Ga₄ZnAu₃La₂ in P-4m2, No. 115 / r2SCAN meta-GGA / CIE 1976 lightness 79 / a* (CIELAB colour) -1 / b* 6 / CIE 1976 a,b chroma 6